DFT results

Compound  Symmetry  Method  Remark  ΔH$_f$ [eV per atom]
tetragonal MgLaAgSi$_2$  I-4m2, No. 119  r²SCAN+rVV10  -  -0.52
orthorhombic Zr$_5$Sn  Cmmm, No. 65  r²SCAN  -  -0.26
hexagonal TaNiGe  P-62m, No. 189  HSE  doubtful: it includes the strain energy of another functional's geometry  -0.43
TiV2Mo  F-43m  RPA@r²SCAN  -  0.01
L10 TiIr  -  AM05  -  -0.83
tetragonal ZnTl$_2$SiP$_4$  I-42m, No. 121  HSE  -  -0.08
trigonal Ni$_2$AuSn$_2$  P3m1, No. 156  r²SCAN  -  -0.16
orthorhombic BaTaN$_3$  Cmcm, No. 63  BEEF-vdW  -  -0.77
cubic HfTiMoZn  F-43m, No. 216  MS1  -  -0.15
Sr5CaAg4Li2  C2/m  HSE  -  -0.14
orthorhombic CrMo$_2$Os$_6$Si$_3$  Immm, No. 71  r²SCAN  -  0.01
Zr4Ta4SiGe3  I4mm  GGA-PBEsol  -  -0.71